Simulation summary

Task: estimate the DD-r²SCAN result for Fe on Sn's site in rutile SnO2 [P42/mnm] (net spin 3 μB at charge +1 and 4 μB at charge 0).
Answer: (1+/0) thermodynamic transition level above the valence band edge 0.83 eV and donor ionization energy (1+/0) 3.15 eV

Task: estimate the hybrid DFT (HSE06) result for Mn on Zr's site in monoclinic ZrO2 [P21/c] (net spin 3 μB at charge 0 and 4 μB at charge -1).
Answer: acceptor ionization energy (0/1-) 1.88 eV and (0/1-) thermodynamic transition level below the conduction band edge 3.41 eV

Task: estimate the HISS result for bismuth at the boron position (BiB) in cubic boron monoarsenide (net spin 0 μB at charge +2 and 1 μB at charge +1) (remark: this method missed its lab check).
Answer: (2+/1+) thermodynamic transition level above the valence band edge 0.92 eV and (2+/1+) thermodynamic transition level below the conduction band edge 1.23 eV

Q: What does hybrid DFT (HSE06) give for the phosphorus–vacancy complex (PSi–VN) in β-trisilicon tetranitride (on the N site with 3 Si neighbours at a mean 1.74 Å, net spin 0 μB at charge 0 and 1 μB at charge -1) (remark: one charge is never the lowest (negative U))?
A: The acceptor ionization energy (0/1-) is 4.28 eV and the (0/1-) thermodynamic transition level below the conduction band edge is 1.49 eV.

Task: estimate the DD-RSH-CAM result for barium at the hafnium position (BaHf) in tetragonal hafnium dioxide (remark: the carriers may be the host's own).
Answer: (0/2-) thermodynamic transition level above the valence band edge 2.42 eV and (0/2-) thermodynamic transition level below the conduction band edge 4.92 eV

Q: What does hybrid DFT (HSE06) give for bismuth at the selenium position (BiSe) in ordered Mg0.125Zn0.875Se [F-43m, #216] (an ordered alloy, on the 16e site with 4 Zn neighbours at a mean 2.47 Å) (remark: spin-orbit coupling matters here, and is left out; the host's gap may be too narrow; not checked against measurements)?
A: The (1+/0) thermodynamic transition level above the valence band edge is 0.74 eV, the donor ionization energy (1+/0) is 1.75 eV, the acceptor ionization energy (0/1-) is 1.30 eV and the (0/1-) thermodynamic transition level below the conduction band edge is 1.19 eV.

Q: What does r²SCAN+rVV10 give for Al adatom, S side, on free-standing monolayer Janus 2H-MoSSe (remark: depends on the cell's size; a carrier spreads over the cell; such values missed their lab check)?
A: The (1+/0) thermodynamic transition level above the valence band edge is 1.26 eV, the donor ionization energy (1+/0) is 0.41 eV and the position of the +1/0 defect transition level relative to E_vac is -4.62 eV.

Task: estimate the hybrid DFT (HSE06) result for Co on Mo's site beside an adatom of H in free-standing monolayer 2H-MoS2 (remark: such values missed their lab check).
Answer: (2+/1+) thermodynamic transition level above the valence band edge -0.54 eV, (2+/1+) thermodynamic transition level below the conduction band edge 2.77 eV, position of the +2/+1 defect transition level relative to E_vac -6.92 eV, (1+/0) thermodynamic transition level above the valence band edge 0.47 eV, donor ionization energy (1+/0) 1.75 eV and position of the +1/0 defect transition level relative to E_vac -5.90 eV

Task: estimate the HISS result for rhenium at the cadmium position (ReCd) in cadmium(II) telluride (CdTe) (net spin 1 μB at charge +2 and 0 μB at charge +1) (remark: this method missed its lab check).
Answer: (2+/1+) thermodynamic transition level above the valence band edge 0.32 eV and (2+/1+) thermodynamic transition level below the conduction band edge 1.53 eV

Q: What does r²SCAN with HSE06 band edges + a polaron self-interaction correction give for gold at the zinc position (AuZn) in zincblende zinc(II) sulfide [F-43m, #216] (remark: spin-orbit coupling matters here, and is left out; less sure for a partly filled d or f shell; the host's gap may be too narrow; this method missed its lab check)?
A: The acceptor ionization energy (0/1-) is 1.30 eV and the (0/1-) thermodynamic transition level below the conduction band edge is 2.08 eV.
Experimentally, ZnS (phase not stated) has a defect level above the valence band of 1200 meV (for Au, acceptor).

Task: estimate the DFT (r2SCAN) result for Zn on Si's site next to interstitial Ni in diamond cubic Si [Fd-3m] (in its lowest form at each charge) (remark: the spin is unsure).
Answer: acceptor ionization energy (0/1-) 0.38 eV, pressure coefficient of ε(0/-1) − EV 18 meV/GPa and pressure coefficient of the (0/-1) transition level relative to the conduction band, as depth below the CBM -36 meV/GPa

Q: What does DD-r²SCAN give for Hf on Al's site next to Ti on Al's site in wurtzite AlN [P63mc] (in its lowest form at each charge) (remark: its two charges lie on unlike sites or axes; not checked against measurements)?
A: The (1+/0) thermodynamic transition level above the valence band edge is 4.66 eV, the pressure coefficient of ε(+1/0) − EV is 13 meV/GPa and the pressure coefficient of the (+1/0) transition level relative to the conduction band, as depth below the CBM is 31 meV/GPa.

Q: What does G0W0 from r²SCAN + r²SCAN relaxation energies give for vanadium at the aluminum position in rhombohedral lanthanum aluminum oxide [R-3c, #167] (remark: less sure for a partly filled d or f shell; r2SCAN misplaces the host's 4f levels; the host's gap may be too narrow; not converged with the cell's size; not checked against measurements)?
A: The (2+/1+) thermodynamic transition level above the valence band edge is 2.10 eV.

Task: estimate the DD-r²SCAN result for gold at the titanium position (AuTi) in tetragonal strontium titanium oxide [I4/mcm, #140] (net spin 0 μB at charge -1 and 1 μB at charge -2) (remark: one charge is never the lowest (negative U); depends on the cell's size; may include a distortion of the host itself).
Answer: (1-/2-) thermodynamic transition level above the valence band edge 2.66 eV and (1-/2-) thermodynamic transition level below the conduction band edge 1.10 eV

Task: estimate the hybrid DFT (HSE06) result for Sc on Ta's site in Ta3N5 [Cmcm] (on the 4c site with 6 N neighbours at a mean 2.08 Å) (remark: less sure for a partly filled d or f shell).
Answer: (3+/2+) thermodynamic transition level above the valence band edge 0.77 eV, (3+/2+) thermodynamic transition level below the conduction band edge 1.50 eV, (2+/2-) thermodynamic transition level above the valence band edge 0.95 eV and (2+/2-) thermodynamic transition level below the conduction band edge 1.32 eV

Q: What does hybrid DFT (HSE06) give for the nitrogen–hydrogen complex (N_As–H_i) in gallium monoarsenide (GaAs) (net spin 1 μB at charge 0 and 0 μB at charge -1, in a metastable form at charge 0)?
A: The acceptor ionization energy (0/1-) is 0.76 eV and the (0/1-) thermodynamic transition level below the conduction band edge is 0.59 eV.